Computed values

1. amorphous SiO2 with 4.1 OH per nm², reaction O-H* + AlMe2(OiPr) → O-AlMe(OiPr)* + CH4 (AlMe2(OiPr) = isopropoxodimethylaluminium) at a full inhibitor layer of (dimethylamino)trimethylsilane (bound by SiMe3(NMe2) + H* → SiC3H9* + C2H7N; 2.8 per nm²), 1.45 nm² cell, gas at 10 Pa: transition-state theory on optB88-vdW//r²SCAN+rVV10 (remark: not checked against measurements; one patch of a glass that a learned potential made; the slab has a lower form; with estimated vibrations) lg(r<sub>net</sub> / s⁻¹) per site, competing pathways excluded, T = 150 °C -6.5, lg(r<sub>net</sub> / s⁻¹) per site, competing pathways excluded, T = 250 °C -6.0, lg(r<sub>net</sub> / s⁻¹) per site, competing pathways excluded, T = 350 °C -5.7